Computed values

Compound; Symmetry; Case; Theory; Result; lab value
Ti2CrN3; P-3m1, trigonal; +4.5% [0001] uniaxial strain; GGA-PBE; net moment 0.39 μB/atom; -
La2CoTiO6; Fm-3m, cubic; -; SevenNet-l3i5 (machine-learned potential); volume 12.3 Å³/atom; -
TiTa3NbC5; Imm2, orthorhombic; -0.75% [001] uniaxial strain; GGA-PBE; "longest distance from Ta to its first shell of neighbours 2.237 Å; mean transverse strain 0.172 %"; -
YSc2InN4; P4/mmm, tetragonal; -; GGA-PBEsol; volume 12.4 Å³/atom; -
MoCrO6; Pm, monoclinic; -; PBE+D3(BJ); volume 14.8 Å³/atom; -
Cs2Cd2Cl3I3; P-4m2; -; GGA-PBE; energy of formation -1.26 eV/atom; -
GaIn5N6; P3m1, trigonal; +1.5% equibiaxial strain in (11-20); GGA-PBE; "energy relative to the unstrained cell 4.600 meV/atom; mean in-plane stress, positive in tension 3.325 GPa"; -
Zn2HfSiO6; R3; -; MACE-MPA-0 (machine-learned potential); bulk modulus 127 GPa; -
GeSi7C8; Pm, monoclinic; -; r²SCAN; energy of formation -0.27 eV/atom; -
2H-aluminum phosphide; -; -1.2% equibiaxial strain in (11-20); PBE0@PBE; calculated smallest direct gap 3.788 eV; unstrained AlP (zincblende, F-43m): smallest direct gap 3.62 eV (298 K)
AsMn2SbO6; R3m, rhombohedral; +3% equibiaxial strain in (0001); GGA-PBEsol; net moment 0.80 μB/atom; -
InGaAlSb3; P3m1, trigonal; +2.4% [11-20] uniaxial strain; MACE-MPA-0 (machine-learned potential); volume 32.2 Å³/atom; -
In3Ga2P5; I-4m2, tetragonal; -1.2% [100] uniaxial strain; GGA-PBE; "lattice constant c 29.17 Å; density 4.426 g/cm³; mean distance to the nearest neighbour 2.482 Å; shortest distance from P to its first shell of neighbours 2.411 Å; longest distance from P to its first shell of neighbours 2.559 Å; mean transverse strain 0.291 %"; -
InGa3P4; R3m; +0.8% biaxial strain in the (11-20) plane; GFN1-xTB (tight binding); volume 23.4 Å³/atom; -
CuAlTi2O6; R3, rhombohedral; -; HSE; calculated smallest direct gap 2.224 eV; -
Co2OS; P-6m2, hexagonal; at a pressure of 10 GPa; GGA-PBE; volume 10.0 Å³/atom; -
Ru3Ir2Co; C2/m; +0.5% biaxial strain in the (100) plane; PET-OMat-S (machine-learned potential); volume 13.6 Å³/atom; -
Hf2Cd; I4/mmm, tetragonal; -; PET-OMAD-S (machine-learned potential); energy of formation -0.11 eV/atom; -
Bi2Sb2S3Te3; Cm, monoclinic; -; GGA-PBEsol; calculated band gap 0.53 eV; -
AgAlSSe; Cc, monoclinic; +1.5% equibiaxial strain in (010); PW91; calculated smallest direct gap 1.361 eV; -
1T-palladium ditelluride; -; +2% equibiaxial strain in (0001), other strain components zero; r²SCAN; density of states within about 0.2 eV of the Fermi level 0.471 states/eV per atom; -
ZrWSSe3; P3m1, trigonal; -; PBE+D3(BJ); calculated band gap 0.00 eV; -
TiV2NbO8; Cmmm, orthorhombic; -; r²SCAN; "lattice constant a 6.522 Å; lattice constant b 6.548 Å; lattice constant c 5.919 Å; density 4.870 g/cm³; mean distance to the nearest neighbour 1.953 Å; shortest distance from Ti to its first shell of neighbours 1.953 Å"; -
Ni2SSe; P3m1, trigonal; -; GGA-PBEsol; elastic constant C44 -23.97 GPa; -